Task: estimate the r2SCAN meta-GGA result for a (010)-oriented surface of ZrVS4 [Pc, no. 7] (12.0 Å thick film).
Answer: electron work function 5.5 eV

Task: estimate the r2SCAN meta-GGA result for a (11-20)-oriented surface of Co2AuCuSn4 [P-3m1, no. 164] (10.1 Å thick film).
Answer: electron work function 4.6 eV

Q: What does rVV10 give for a 2D form of SbAsO3 [P21/c, no. 14] (2 monolayers)?
A: The cleavage energy E_cl is 0.5 J/m2.

Task: estimate the r2SCAN+rVV10 result for a neutral Fe vacancy (site 3 of 3) in Fe7Ir [I4/mmm] (32-atom cell).
Answer: N(E) within ~0.4 eV of E_F 0.648 states/eV per atom, DOS spin polarization near E_F -47.08 %, total spin magnetic moment of the cell 77.97 Bohr magnetons and largest atomic spin magnetic moment 3.032 Bohr magnetons

Q: What does optPBE-vdW give for a (001)-oriented surface of Ir2Co [C2/m, no. 12] (12.0 Å thick film)?
A: The magnetic moment is 0.6 μB/atom.

Task: estimate the HSE12 result for a (001)-oriented surface of Cs5AuBr4 [I4/mmm, no. 139] (18.0 Å thick film).
Answer: ionization potential 5.0 eV

Q: What does DFT-LDA give for a neutral Ga-on-Y antisite (next to 4 Cu, 1 Ga and 3 Zn) in Y4Cu2ZnGa [R-3m] (32-atom cell, from the pure elements) (remark: doubtful: it includes the strain energy of another functional's geometry)?
A: The E_f is 0.9 eV.

Task: estimate the HSE06 hybrid DFT result for the (110) surface of Cr4Al [I4/m] (9.0 Å film).
Answer: theoretical VBM–CBM gap 0.0 eV

Q: What does r2SCAN meta-GGA give for MgPd5Te [P4/mmm]?
A: The lattice parameter a is 4.024 angstrom and the unit cell dimension c is 7.336 angstrom.

Task: estimate the r2SCAN meta-GGA result for CaMg2Zn9 [C2/m, no. 12].
Answer: shortest nearest-neighbor distance 2.554 angstrom

Q: What does r2SCAN meta-GGA give for NiSn2 [I4/mcm, no. 140]?
A: The mean atomic volume is 19 Å³/atom.

Q: What does DFT-LDA give for In3AlAs2Sb2 [Amm2]?
A: The theoretical E_LUMO − E_HOMO is 0.130 eV.

Task: estimate the GGA-PBEsol result for Mg2CdO3 [P2/m].
Answer: bulk modulus 152 GPa

Q: What does r2SCAN meta-GGA give for the Va_Al[0] defect in MnAu2Al [P63/mmc, no. 194] (32-site supercell)?
A: The N(E) within ~0.4 eV of E_F is 0.303 states/eV per atom, the DOS spin polarization near E_F is -1.60 %, the total spin magnetic moment of the cell is 35.04 Bohr magnetons and the largest atomic spin magnetic moment is 4.424 Bohr magnetons.

Q: What does GAM give for a (110)-oriented surface of Ti3Au5 [P4/mmm, no. 123] (12.0 Å thick film) (remark: doubtful: it includes the strain energy of another functional's geometry)?
A: The surface energy per unit area is 1.1 J/m2.

Q: What does DFT-LDA give for the Al_V[0] defect (site 2 of 2) in V4InAlC2 [P-6m2, no. 187] (32-atom cell, μ_i = μ_i(pure element)) (remark: doubtful: it includes the strain energy of another functional's geometry)?
A: The E_f is 1.3 eV.

Task: estimate the HSE06 hybrid DFT result for a (110)-oriented surface of LaNiAu2 [Cmcm, no. 63] (11.5 Å thick film).
Answer: N(E) within ~0.2 eV of E_F 0.419 states/eV per atom

Task: estimate the r2SCAN meta-GGA result for PbMn2O6 [P-31m] (remark: not the ground state).
Answer: bulk modulus 186 GPa

Q: What does GGA-PBEsol give for the Va_Cd[0] defect in a sheet of CdI2 (I-rich environment, 36 atoms per supercell)?
A: The E_f is 1.2 eV.

Q: What does r2SCAN+D3(BJ) give for the Mg_Cu[0] defect in MgCu2Zn10 [P-1, no. 2] (26-site supercell)?
A: The N(E) within ~0.4 eV of E_F is 0.298 states/eV per atom.

Q: What does HSE06 hybrid DFT give for a (110)-oriented surface of MgIrRhAl [F-43m, no. 216] (4.3 Å thick film)?
A: The electron work function is 4.4 eV.

Task: estimate the rMS-RPBEl result for the C_O defect in Cu6InO8 [Fm-3m, no. 225] (12.5% C doping).
Answer: N(E) within ~0.4 eV of E_F 0.384 states/eV per atom

Q: What does HSE06 hybrid DFT give for a (001) film of Y3Cu2Zn4 (about 8 Å thick (on the ordered crystal's own axes), with Lu for the outermost Y)?
A: The theoretical VBM–CBM gap is 0.0 eV.

Task: estimate the TM result for Ni substituting for Rh in MoIr2Rh [Cmcm] (1 in 8).
Answer: N(E) within ~0.4 eV of E_F 0.737 states/eV per atom